First-principles data

According to DFT-r2SCAN, Cu2BeGeTe4 (I-42m) (temperature: 300) (remark: without scattering by electrons) has a lattice contribution to the thermal conductivity at room temperature, maximized over direction (Boltzmann equation, r2SCAN functional) of 14.35 W/m-K, an isotopically pure average lattice thermal conductivity at room temperature (r2SCAN, BTE) of 14.06 W/m-K, a κph,a (300 K, r2SCAN BTE) of 14.35 W/m-K, a κ_lat,b (300 K, BTE, r2SCAN) of 14.35 W/m-K and a c-axis κ_lat at room temperature from first-principles Boltzmann transport (r²SCAN) of 12.11 W/m-K.